a-InZnO (In:Zn = 2:1), O atom (bonded to 4 In; 3.12 Å from the defect) at an O vacancy holding two H (charge 0; as two H on metals; the missing O was bonded to 4 In; nearest metals In at 2.1 Å, In at 2.2 Å, In at 2.7 Å, In at 3.0 Å and In at 3.5 Å)
functional: LAK on r2SCAN geometries
remark: such values missed their lab check; a learned potential made the glass; the structure isn't a minimum in HSE06
quadrupole coupling C_Q of ¹⁷O: 1.90 MHz

reaction 3 Ir(C2H4)2Cp(g) + 5 SiH4(g) → Ir3Si5(s) + 3 CpH(g) + 6 C2H4(g) + 17/2 H2(g)
functional: ωB97M(2) with measured sublimation enthalpies and rev-vdW-DF2's formation energy of the solid
remark: the same calculation in ωB97M-V missed its lab check
reaction enthalpy at 298 K: -3.07 eV

HfO$_2$ on SiO$_2$/Si(110), O atom (bonded to 1 Si at 1.64 Å and 2 Hf at 2.11 to 2.20 Å; at the SiO2/HfO2 interface nearest the channel's lower face) in a stack
functional: PBEsol ΔSCF on HSE06 geometries
remark: atoms' shifts narrowly missed their lab check; one small model of the interface
core-level O 1s binding-energy shift (relative to the mean line inside the amorphous SiO2 on the channel's upper face): -0.39 eV
initial-state part of the O 1s shift (relative to the mean line inside the amorphous SiO2 on the channel's upper face): 0.08 eV
final-state (screening) part of the O 1s shift (relative to the mean line inside the amorphous SiO2 on the channel's upper face): -0.47 eV

splitting of adsorbed SiH$_3$Br into adsorbed SiH$_3$ and one bromine adatom on the silicon-terminated (210) face of TiSi (axis lengths b < c < a)
functional: r2SCAN+rVV10//rev-vdW-DF2
remark: the same calculation in rev-vdW-DF2 missed its lab check; it probably has a faster way to split
activation barrier from the adsorbed reactant: 0.02 eV
energy of the transition state relative to the gas-phase reactant: -1.61 eV